Calculations on the reaction SiMe3(OMe) → C4H11OSi* + H* (by C-H scission, on the surface's metal atoms; SiMe3(OMe) = methoxytrimethylsilane) on clean TiN(100) (1.16 nm² periodic slab model) with r²SCAN+rVV10 yield a Bader charge of the reacting Ti atom at the transition state of 1.84 e, a Bader charge of the reacting C atom at the transition state of -1.10 e and a Bader charge of the reacting H atom at the transition state of -0.18 e.